DFT results

Interstitial O in α-quartz SiO2 (P3221) (in its lowest form at each charge) was studied in DD-r2SCAN (remark: not checked against measurements), where its lowest principal elastic dipole moment at charge -2 and E_F = E_v (positive sign: defect expands the lattice) equals -0.8 eV, its intermediate principal value of the force dipole tensor (elastic dipole, positive for dilation of the crystal) in the -2 charge state, E_F at the valence band top equals 8.7 eV and its most positive principal value of the elastic dipole tensor for charge state -2, Fermi level pinned at the VBM (positive for an expansive defect) equals 9.8 eV.
A Ga atom (neighbours O at 1.83, 1.84, 2.00, 2.02 and 2.04 Å; nearest metal Ga at 2.80 Å) in a-InGaZnO4 at a low density of 5.24 g/cm³ (defect-free, quenched sample 3) was studied in LAK ΔSCF on r2SCAN geometries (remark: not checked against measurements; a learned potential made the glass), where its ΔBE(Ga 2p) relative to the Ga mean in the defect-free film equals 0.27 eV.
the reaction cyclo[C(CHC)CCHCHCH]* + O* → cyclo[C(CHC)CCCHCH]* + OH* on Ru(0001) was studied in harmonic transition-state theory on optB88-vdW//rev-vdW-DF2 (remark: the same calculation in rev-vdW-DF2 missed its lab check on barriers), where its log10 of the forward rate coefficient in s⁻¹ per surface site at 200 °C, for unit coverages of the reactants equals -4.5, its log10 of the forward rate coefficient in s⁻¹ per surface site at 300 °C, for unit coverages of the reactants equals -1.5, its log10 of the forward rate coefficient in s⁻¹ per surface site at 400 °C, for unit coverages of the reactants equals 0.7 and its log10 of the site-normalized backward rate constant in s⁻¹ at unit coverages, 300 °C equals 5.4.